With isotropic Eliashberg theory in r²SCAN, we obtain for tetragonal Sc4O5 (space group I4/m) (spin-orbit: if heavy) an isotropic Migdal–Eliashberg critical temperature of 2.2 K.
Calculations on MgMoB4 (space group P6/mmm) (spin-orbit: if heavy) with isotropic Eliashberg theory in r²SCAN yield an isotropic Migdal–Eliashberg critical temperature of 0.2 K.
With isotropic Eliashberg theory in r²SCAN, we obtain for AlB2-type tantalum diboride (space group P6/mmm) an isotropic Migdal–Eliashberg critical temperature of 14.8 K.
With isotropic Eliashberg theory in r²SCAN, we obtain for tetragonal DyMgSn (space group I4/mmm) an isotropic Migdal–Eliashberg critical temperature of 0.0 K.
Calculations on rhombohedral TaGe2P4 (space group R3m) (spin-orbit: if heavy) with Eliashberg theory (on r²SCAN's linear response, with PBEsol's spin-orbit correction) yield an isotropic Migdal–Eliashberg critical temperature of 6.3 K, a T_c (anisotropic Eliashberg, r2SCAN, any SOC correction included) of 8.0 K, an electron-phonon mass enhancement parameter λ of 0.94, an α²F-weighted log-average phonon energy from r2SCAN, including any correction for SOC of 11.0 meV, a γ (r2SCAN, with SOC correction if any) of 11.63 mJ/(mol K²) and a r2SCAN London penetration depth λ_L in the clean limit, including any SOC correction of 137 nm.
Calculations on cubic CaY7N8 (space group Fm-3m) (spin-orbit: if heavy) with isotropic Eliashberg theory in r²SCAN yield an isotropic Migdal–Eliashberg critical temperature of 0.0 K.
With isotropic Eliashberg theory in PBEsol, we obtain for tetragonal ZrNb2C3 (space group I4/mmm) an isotropic Migdal–Eliashberg critical temperature of 8.9 K.
Calculations on tetragonal BeAl4 (space group I4/m) (spin-orbit: if heavy) with isotropic Eliashberg theory in r²SCAN yield an isotropic Migdal–Eliashberg critical temperature of 3.3 K.
Calculations on MnP-type palladium monosilicide (space group Pnma) (spin-orbit: if heavy) with isotropic Eliashberg theory in r²SCAN yield an isotropic Migdal–Eliashberg critical temperature of 0.1 K. Experimentally, it has a superconducting temperature of 0.93 K (B31).
Calculations on tetragonal Nd2Zn5Ge3 (space group P4mm) with isotropic Eliashberg theory in r²SCAN yield an isotropic Migdal–Eliashberg critical temperature of 2.3 K.
Calculations on PrB4 (space group P4/mbm) with isotropic Eliashberg theory in r²SCAN yield an isotropic Migdal–Eliashberg critical temperature of 0.0 K.
With isotropic Eliashberg theory in r²SCAN, we obtain for delta′-Ti2N (space group I41/amd) an isotropic Migdal–Eliashberg critical temperature of 0.0 K.
Calculations on CoWTe4 (space group P63/mmc) (spin-orbit: if heavy) with Eliashberg theory (on r²SCAN's linear response, with PBEsol's spin-orbit correction) yield an isotropic Migdal–Eliashberg critical temperature of 4.7 K, a T_c (anisotropic Eliashberg, r2SCAN, any SOC correction included) of 4.7 K, an electron-phonon mass enhancement parameter λ of 0.96, an α²F-weighted log-average phonon energy from r2SCAN, including any correction for SOC of 7.7 meV, a γ (r2SCAN, with SOC correction if any) of 8.94 mJ/(mol K²) and a r2SCAN London penetration depth λ_L in the clean limit, including any SOC correction of 133 nm.
Calculations on rhombohedral Th4CSe3 (space group R-3m) with isotropic Eliashberg theory in PBEsol yield an isotropic Migdal–Eliashberg critical temperature of 0.2 K.
With isotropic Eliashberg theory in r²SCAN, we obtain for monoclinic ZnGa7 (space group Pm) (spin-orbit: if heavy) an isotropic Migdal–Eliashberg critical temperature of 0.2 K.
Calculations on PdGa2 (space group Fm-3m) (spin-orbit: if heavy) with isotropic Eliashberg theory in r²SCAN yield an isotropic Migdal–Eliashberg critical temperature of 3.4 K.
Calculations on ScNb4B6P2 (space group P-6m2) (spin-orbit: if heavy) with isotropic Eliashberg theory in r²SCAN yield an isotropic Migdal–Eliashberg critical temperature of 0.0 K.
With isotropic Eliashberg theory in r²SCAN, we obtain for CuBeSi (space group F-43m) (spin-orbit: if heavy) an isotropic Migdal–Eliashberg critical temperature of 3.5 K.
With isotropic Eliashberg theory in r²SCAN, we obtain for trigonal ordered Sr0.25Ca0.75Si2 (space group P-3m1) an isotropic Migdal–Eliashberg critical temperature of 0.0 K.
With isotropic Eliashberg theory in r²SCAN, we obtain for orthorhombic LiSc2O3 (space group Cmmm) an isotropic Migdal–Eliashberg critical temperature of 1.9 K.
Calculations on tetragonal Nb3Cu (space group P4/nmm) (spin-orbit: if heavy) with isotropic Eliashberg theory in r²SCAN yield an isotropic Migdal–Eliashberg critical temperature of 5.1 K.
Calculations on AlB2-type VB2 (space group P6/mmm) (spin-orbit: if heavy) with isotropic Eliashberg theory in r²SCAN yield an isotropic Migdal–Eliashberg critical temperature of 0.0 K.
With isotropic Eliashberg theory in r²SCAN, we obtain for hexagonal Zr2Nb3MoB12 (space group P6/mmm) (spin-orbit: if heavy) an isotropic Migdal–Eliashberg critical temperature of 10.3 K.
With isotropic Eliashberg theory in r²SCAN, we obtain for Ti7N8 (space group Fm-3m) (spin-orbit: if heavy) an isotropic Migdal–Eliashberg critical temperature of 3.7 K.
With Eliashberg theory (on r²SCAN's linear response, with PBEsol's spin-orbit correction), we obtain for Pt2GaGe3 (space group P-4m2) (spin-orbit: if heavy) an isotropic Migdal–Eliashberg critical temperature of 0.2 K, a T_c (anisotropic Eliashberg, r2SCAN, any SOC correction included) of 0.3 K, an electron-phonon mass enhancement parameter λ of 0.40, an α²F-weighted log-average phonon energy from r2SCAN, including any correction for SOC of 11.5 meV, a γ (r2SCAN, with SOC correction if any) of 5.17 mJ/(mol K²) and a r2SCAN London penetration depth λ_L in the clean limit, including any SOC correction of 46 nm.
With isotropic Eliashberg theory in r²SCAN, we obtain for cubic Zr3Sn (space group Pm-3m) an isotropic Migdal–Eliashberg critical temperature of 6.8 K. In the lab, Zr3Sn (A15, Pm-3n) shows a superconducting temperature of 0.93 K.